Calculated properties

According to DFT (r2SCAN), neutral Va_Zn in C14 Laves phase MgZn₂ (site 6h at 0.83 0.66 0.25, Zn-rich) has a defect formation energy of 0.66 eV.

At the r2SCAN with HSE06 band edges level, La_Sr in Mg₂N₂Sr (#164) (remark: further charges may be stable) shows an unpaired-spin count for q = +1 of 0.00 and an unpaired-spin count for q = 0 of 1.

According to r2SCAN with HSE06 band edges, P on S's site in Y3ONS2 (C2/m) (site 4i at 0.36 0 0.53) has a PL band width W(300 K) for electron capture by the 0 state of 0.42 eV.

According to DFT (r2SCAN), CoPd₂Pt (100) (#99) (top layer a half layer of PdPt, then CoPd) has a scalar surface stress ½ Tr f (positive if tensile) of 0.9 N/m.